We ran DFT-PBEsol on GeSe₃Sn₂ (space group P3m1, #156) ((11-20)-plane biaxial strain: +1.6%) and found that its lowest q = 0 optical phonon frequency ν_opt (minus sign if imaginary) is 20.39 cm⁻¹.

When D03 Fe₃Ga is calculated with DFT-PBEsol, the lowest q = 0 optical phonon frequency ν_opt (minus sign if imaginary) is 213.0 cm⁻¹.

We ran DFT-PBEsol on CdMgSTe (space group Pmm2, #25) (biaxially strained by -2.25% in the (100) plane, cell otherwise fixed) and found that its lowest q = 0 optical phonon frequency ν_opt (minus sign if imaginary) is 44.59 cm⁻¹.

We ran PET-OMat-S (machine-learned potential) on CaPbSe₂ (space group R-3m, #166) and found that its lowest q = 0 optical phonon frequency ν_opt (minus sign if imaginary) is 57.87 cm⁻¹.

When O₄Sn₃ (space group P2₁/c, #14) is calculated with rVV10, the lowest q = 0 optical phonon frequency ν_opt (minus sign if imaginary) is 70.40 cm⁻¹.

We ran DFT-PBEsol on SiSrZn (space group P6₃/mmc, #194) and found that its lowest q = 0 optical phonon frequency ν_opt (minus sign if imaginary) is 88.45 cm⁻¹.

When Cs₂KP (space group Fm-3m, #225) is calculated with DFT (r2SCAN), the lowest q = 0 optical phonon frequency ν_opt (minus sign if imaginary) is 52.75 cm⁻¹.

When Ru₃W (space group P6₃/mmc, #194) is calculated with DFT (r2SCAN), the lowest q = 0 optical phonon frequency ν_opt (minus sign if imaginary) is 92.03 cm⁻¹.

We ran DFT-PBEsol on Ca₂FN₂ (space group C2/c, #15) ((001)-plane biaxial strain: +2%) and found that its lowest q = 0 optical phonon frequency ν_opt (minus sign if imaginary) is 136.8 cm⁻¹.

When AlIn₄P₂Sb₃ (space group Cm, #8) (biaxially strained by +1% in the (001) plane, cell otherwise fixed) is calculated with DFT (r2SCAN), the lowest q = 0 optical phonon frequency ν_opt (minus sign if imaginary) is 41.66 cm⁻¹.

When IrNTi₂ (space group R-3m, #166) is calculated with PET-OMat-S (machine-learned potential), the lowest q = 0 optical phonon frequency ν_opt (minus sign if imaginary) is 106.1 cm⁻¹.

When 1T-PdSe₂ (under 4 GPa) is calculated with vdW-DF-C09 (remark: doubtful: the k-mesh, or the interpolation on it, may be too coarse), the lowest q = 0 optical phonon frequency ν_opt (minus sign if imaginary) is 126.4 cm⁻¹.

We ran PET-OMat-S (machine-learned potential) on K2YSbTe4 (space group P2/m) and found that its lowest q = 0 optical phonon frequency ν_opt (minus sign if imaginary) is 42.18 cm⁻¹.

We ran DFT-PBEsol on BeHg₇SSe₇ (space group P3m1, #156) and found that its lowest q = 0 optical phonon frequency ν_opt (minus sign if imaginary) is 13.80 cm⁻¹.

When MgRb₂S₄Si (space group I-42m, #121) is calculated with hybrid DFT (HSE06), the lowest q = 0 optical phonon frequency ν_opt (minus sign if imaginary) is 44.53 cm⁻¹.

When CrF₆Sr (space group P312, #149) (at the lattice parameters of SrMoF₆) is calculated with DFT (r2SCAN), the lowest q = 0 optical phonon frequency ν_opt (minus sign if imaginary) is 58.74 cm⁻¹.

We ran DFT-PBEsol on NaMoCl6 (space group R-3) (+3% uniaxial strain along [0001]) and found that its lowest q = 0 optical phonon frequency ν_opt (minus sign if imaginary) is 52.59 cm⁻¹.

When 3C-SiC (space group F-43m) (+1.5% biaxial strain in the (111) plane) is calculated with DFT-PBEsol, the lowest q = 0 optical phonon frequency ν_opt (minus sign if imaginary) is 755.7 cm⁻¹.

When Ag₂As₂Ca (space group P-3m1, #164) is calculated with DFT-PBEsol, the lowest q = 0 optical phonon frequency ν_opt (minus sign if imaginary) is 49.43 cm⁻¹.

When HgK₂Se₄Sn (space group I-42m, #121) ((001)-plane biaxial strain: +3%) is calculated with PET-MAD-S 1.6 (machine-learned potential), the lowest q = 0 optical phonon frequency ν_opt (minus sign if imaginary) is 32.35 cm⁻¹.

When Ag6InSn (space group P-6m2) is calculated with DFT-PBEsol, the lowest q = 0 optical phonon frequency ν_opt (minus sign if imaginary) is 66.34 cm⁻¹, the ρab (phonon-limited, 300 K) is 8.299 μΩ cm, the e-ph resistivity at 300 K (I ∥ c) is 6.878 μΩ cm, the electron-phonon coupling constant λ is 0.319 and the electron MFP at 300 K is 14.78 nm.

We ran HISS on Ga₅RhSc (space group P4/mmm, #123) and found that its lowest q = 0 optical phonon frequency ν_opt (minus sign if imaginary) is 97.87 cm⁻¹.

We ran DFT-PBEsol on Rb2MgCdAs2 (space group P-4m2) and found that its lowest q = 0 optical phonon frequency ν_opt (minus sign if imaginary) is 68.48 cm⁻¹.

When CoNiTa₄ (space group I422, #97) (+0.5% axial strain in the [001] direction) is calculated with SevenNet-l3i5 (machine-learned potential), the lowest q = 0 optical phonon frequency ν_opt (minus sign if imaginary) is 75.82 cm⁻¹.

We ran PET-OMat-S (machine-learned potential) on Al₂CrZn (space group I-4m2, #119) (at the lattice parameters of WZnAl₂) and found that its lowest q = 0 optical phonon frequency ν_opt (minus sign if imaginary) is 153.9 cm⁻¹.

When Cu4SnSiS6 (space group Cm) is calculated with DFT-PBEsol, the lowest q = 0 optical phonon frequency ν_opt (minus sign if imaginary) is 59.63 cm⁻¹.

When Bi₂CdHfO₆ (space group R3, #146) (at the lattice parameters of MgBi₂HfO₆) is calculated with r2SCAN+D3(BJ)-ATM, the lowest q = 0 optical phonon frequency ν_opt (minus sign if imaginary) is 98.02 cm⁻¹, the one-third of the trace of the high-frequency dielectric tensor is 5.598, the n_avg (long-wavelength limit, mean over directions) is 2.366 and the optical birefringence (extraordinary minus ordinary) is -0.088.

We ran SevenNet-0 (machine-learned potential) on V4Co4SiGe3 (space group P-43m) (at 4 GPa) and found that its lowest q = 0 optical phonon frequency ν_opt (minus sign if imaginary) is 105.6 cm⁻¹.

When Ag₂CdS₄Sn (space group Pm, #6) (+3% axial strain in the [100] direction) is calculated with DFT (r2SCAN), the lowest q = 0 optical phonon frequency ν_opt (minus sign if imaginary) is 25.87 cm⁻¹.

When CoCuPd₈ (space group Cmmm, #65) (under 6 GPa) is calculated with EAM (force field), the lowest q = 0 optical phonon frequency ν_opt (minus sign if imaginary) is 90.72 cm⁻¹.

We ran DFT-PBEsol on MoNbTaW (space group Cmm2, #35) and found that its lowest q = 0 optical phonon frequency ν_opt (minus sign if imaginary) is 95.59 cm⁻¹, its electron-phonon coupling constant λ is 0.307 and its electron MFP at 300 K is 13.14 nm.

When AuCuGa₄ (space group P4/mmm, #123) is calculated with DFT-PBEsol, the lowest q = 0 optical phonon frequency ν_opt (minus sign if imaginary) is 70.50 cm⁻¹, the ρab (phonon-limited, 300 K) is 9.433 μΩ cm, the e-ph resistivity at 300 K (I ∥ c) is 11.82 μΩ cm, the electron-phonon coupling constant λ is 0.485 and the electron MFP at 300 K is 11.23 nm.